Simulation summary

## amorphous indium zinc oxide with an atomic In:Zn ratio of 5:1, In atom (bonded to 6 O; 2.61 Å from the defect) (the higher in coupling of 2 such) at interstitial H (charge -1; as a hydroxyl; nearest metals Zn at 2.5 Å, In at 2.6 Å, In at 2.6 Å, In at 2.7 Å and In at 3.1 Å)
r2SCAN results
remark: such values missed their lab check, which had only other elements; a learned potential made the glass; it may ionize in a larger cell; metals trap two of the electrons, and in HSE06 such forms are almost never as stable as charge +1; includes a lasting rearrangement of the glass
quadrupole coupling C_Q of ¹¹⁵In: 149 MHz
field-gradient asymmetry η: 0.36